Simulation summary

| Crystal | Space group | System | Functional | Resistivity from phonons at 300 K (in the basal plane) [μΩ cm] | Resistivity from phonons at 300 K (along c) [μΩ cm] | Electron-phonon coupling constant λ | Electrons' mean free path at 300 K [nm] |
|---|---|---|---|---|---|---|---|
| Zr2AlC | P63/mmc | on the lattice of Ta2AlC | r²SCAN | 23.85 | 51.45 | 0.422 | 5.458 |
| LaNi4Zn2 | I4/mmm | - | r²SCAN | 23.34 | 53.50 | 0.348 | 5.013 |
| Y₂CuTe | R3m | in the Y₂PdTe lattice | r²SCAN | 108.7 | 98.65 | 0.697 | 2.206 |
| TiNbAlN | P6̄m2 | - | r²SCAN | 19.18 | 69.71 | 0.382 | 5.864 |
| TiNiAl₂ | P4/mmm | - | GGA-PBEsol | 13.75 | 15.08 | 0.220 | 9.953 |
| LaPt₂PdSi₂ | P3̄m1 | - | r²SCAN | 13.52 | 231.3 | 0.488 | 11.06 |
| ZrTi3N4 | I4/mmm | - | GGA-PBEsol | 18.56 | 17.23 | 0.771 | 3.646 |
| Au₂PtIn | I4/mmm | - | r²SCAN | 12.86 | 14.07 | 0.591 | 7.764 |
| SrNi2Ge | P63/mmc | - | r²SCAN | 7.931 | 118.9 | 0.302 | 9.717 |
| ScGa₃Al₂ | P3̄m1 | in the YGa₃Al₂ lattice | GGA-PBEsol | 18.86 | 40.60 | 0.362 | 10.90 |
| MgLaPdSi₂ | I4̄m2 | - | r²SCAN | 15.48 | 20.37 | 0.227 | 13.95 |
| HfAgPtZn | I4̄m2 | in the HfRhPtZn lattice | r²SCAN | 26.26 | 41.88 | 0.427 | 5.282 |
| Ti₄CuAl₃ | P4/mmm | - | r²SCAN | 19.26 | 54.30 | 0.284 | 6.305 |
| B11 AgTi | P4/nmm | - | GGA-PBEsol | 10.17 | 16.83 | 0.192 | 16.79 |
| SrIn₂Ag₃ | P6/mmm | - | r²SCAN | 40.09 | 20.25 | 0.733 | 5.422 |
| RhPdZn2 | P4/mmm | - | r²SCAN | 3.542 | 4.303 | 0.094 | 42.59 |